We ran LDA on the (100) SrAu2ZnSn surface (space group I-4m2) (11.0 Å thick) (remark: doubtful: it includes the strain energy of another functional's geometry) and found that its surface energy σ is 0.92 J m-2.
When Ni10InSn5 (space group Immm) is calculated with PBEsol, the formation energy is -0.16 eV per atom.
When the (001) Bi2O2S surface (space group Pnnm) (7.6 Å thick) is calculated with HISS, the ionization potential (IP) is 5.67 eV.
When Ca2Pt4GaSi3 (space group P-4m2) is calculated with r²SCAN+SOC, the N(E) within ~0.4 eV of EF is 0.472 states/eV per atom.
When Mg5ZnIn2 (space group C2/m) is calculated with LDA, the N(E) within ~0.4 eV of EF is 0.383 states/eV per atom.
When a C_i⁰ center in ZrPd2 (space group I4/mmm) (27-atom cell, Zr-rich growth conditions) is calculated with PBEsol, the E_form is 1.05 eV.
We ran r²SCAN-L on a V_N⁰ center (site 1 of 5) in Hf8CN7 (space group P2/m) (vs. pure elements, 32 atoms/cell) (remark: doubtful: it includes the strain energy of another functional's geometry) and found that its E_form is 3.49 eV.
When the (101) NbAu4 surface (space group I4/m) (10.5 Å thick) is calculated with PBEsol+DMFT, the maximum dynamically screened moment of a d shell in the paramagnetic state is 0.484 μ_B, the max. d-shell μ_inst is 1.893 μ_B and the m*/m_band is 1.271.
We ran PBEsol+SOC on the (001) NaNdO2 surface (space group I41/amd) (5.3 Å thick) and found that its magnetic moment is 0.74 Bohr magnetons per atom.
We ran WC on the (100) surface of InAlPAs (space group Pmn21) (10.2 Å film) and found that its ionization potential (IP) is 5.35 eV.
We ran HISS on an Al_Zn center in YCuZn (space group P31m) (1/9 substitution) and found that its N(E) within ~0.4 eV of EF is 0.538 states/eV per atom.
We ran r2SCAN on Ta2PtAl3 (space group P63/mmc) and found that its lattice parameter a is 5.163 Å, its cell length c is 8.001 Å, its crystal density is 11.47 g/cm³, its ⟨dNN⟩ is 2.627 Å and its average distance d_avg from Ta to the 16 nearest atoms is 3.006 Å.